First-principles data

compound & symmetry & system & functional & largest on-site spin moment [μB] \\
\hline
BaBiNiO$_{4}$ & #62 & - & r2SCAN & 1.860 \\
NaRuO$_{2}$ & #166 & -1.5% [0001] uniaxial strain & r2SCAN & 0.868 \\